Computed values

surface reaction Al(C2H5)3F* + ZrF3* → Al(C2H5)2F* + Zr(C2H5)F3* on an Al-terminated (110) slab of D0_23 ZrAl3 / harmonic transition-state theory on rev-vdW-DF2 (remark: this method missed its lab check on barriers; the path's real top is probably higher; only an estimate, as no saddle converged) / 200 °C forward rate constant per site at unit coverages, log10(k/s⁻¹) 10.8 / 300 °C forward rate constant per site at unit coverages, log10(k/s⁻¹) 11.1 / 400 °C forward rate constant per site at unit coverages, log10(k/s⁻¹) 11.4 / log10 of the site-normalized backward rate constant in s⁻¹ at unit coverages, 300 °C 4.3
GaAl3P4 [P-43m], B on Al's site, an ordered alloy / DFT (r2SCAN) / net atomic charge of B from Bader analysis, defect charge state 0 0.56 e
a-HfO2/a-InGaZnO4 stack, O atom (bonded to 1 Zn at 2.06 Å and 3 In at 2.12 to 2.18 Å; 5.3 Å from the defect's centre; 4.7 Å into the amorphous InGaZnO4 from the other interface) at an O vacancy (charge +2; 6.3 Å into the amorphous InGaZnO4 from the interface) in a stack / PBEsol ΔSCF on HSE06 geometries (remark: atoms' shifts narrowly missed their lab check; one small model of the interface; includes a wider rearrangement of the stack; atoms move off their sites) / defect-induced shift in the O 1s binding energy of the same atom 0.97 eV / initial-state component of the O 1s CLS vs. the same atom in the defect-free cell 1.04 eV / screening part of the defect-induced O 1s core-level shift (same atom, with vs. without the defect) -0.07 eV
monoclinic Ga2O3, Hf at the Ga position complexed with the O vacancy, on the 6-fold O-coordinated Ga site (mean Ga–O 2.00 Å) and the 4-fold Ga-coordinated O site (mean O–Ga 2.01 Å), magnetic moment 1 μB in the +2 charge state and 0 μB in the +1 state, metastable configuration for charges +2 and +1 / DD-r2SCAN (remark: one charge is never the lowest (negative U); the pair isn't bound at some charges; such values missed their lab check) / 0 K emission peak width (FWHM) for capture of a CBM electron by the +2 charge state 0.49 eV